Calculated properties

Q: What does GGA-PBEsol give for the (010) surface of CdCoF4 (space group Cmmm) (13.9 Å film)?
A: The surface energy per unit area is 0.44 J/m².

Task: estimate the PET-OMat-S (machine-learned potential) result for CrFe$_{4}$(100) surface (space group #12) (17.2-Å-thick slab).
Answer: surface energy per unit area 2.76 J/m²

Task: estimate the PET-OMAD-S (machine-learned potential) result for tetragonal WSi$_{2}$(100) surface (space group #139) (6.5-Å-thick slab).
Answer: surface energy per unit area 2.84 J/m²

Task: estimate the SevenNet-l3i5 (machine-learned potential) result for ZrO$_{2}$(001) surface (space group #62) (19.4-Å-thick slab).
Answer: surface energy per unit area 0.70 J/m²
When ZrO2 (monoclinic, P21/c) is measured, the mean surface energy is 2.9 J/m² (surface enthalpy, hydrated surface, averaged over facets, calorimetry on nanoparticles).

Task: estimate the rVV10 result for C40 TaGe$_{2}$(0001) surface (11.2-Å-thick slab) (remark: doubtful: it includes the strain energy of another functional's geometry).
Answer: surface energy per unit area 1.69 J/m²

Task: estimate the PBEsol+D3(BJ) result for CuPt-ordered Ga$_{2}$PAs(11$\bar{2}$0) surface (5.9-Å-thick slab) (remark: doubtful: it includes the strain energy of another functional's geometry).
Answer: surface energy per unit area 1.11 J/m²

Task: estimate the revPBE result for the (11-20) surface of BaCaF4 (space group R-3m) (8.3 Å film).
Answer: surface energy per unit area 0.34 J/m²

Task: estimate the vdW-DF-cx result for the (010) surface of baddeleyite-type NbNO (space group P21/c) (7.5 Å film) (remark: doubtful: it includes the strain energy of another functional's geometry).
Answer: surface energy per unit area 3.16 J/m²

Task: estimate the WC result for the (110) surface of fluorite-type CoSi2 (space group Fm-3m) (9.5 Å film) (remark: doubtful: it includes the strain energy of another functional's geometry).
Answer: surface energy per unit area 1.94 J/m²

Q: What does GGA-PBEsol give for the (100) surface of MgHgZnTe3 (space group Imm2) (6.7 Å film)?
A: The surface energy per unit area is 0.30 J/m².

Q: What does DFT-LDA give for NbW(010) surface (space group #65) (6.7-Å-thick slab)?
A: The surface energy per unit area is 3.14 J/m².

Task: estimate the r²SCAN result for ZrHf$_{3}$O$_{8}$(100) surface (space group #65) (10.3-Å-thick slab).
Answer: surface energy per unit area 1.33 J/m²